Computed values

According to TASK, a Ga-site vacancy near the interface of Al2O3 on GaAs(001) terminated by Ga (interface 1, upper (001) surface of GaAs, cation-terminated, adjoining Al2O3: site 6.1 Å within GaAs, bonded to 4 As) (remark: one site in one model; a metastable level in HSE06; the defect moves or rebonds away from this site; not converged with the cell's size; the same calculation in HSE06 missed its lab check) has a transition level above valence band of GaAs (+1/0) of 0.83 eV.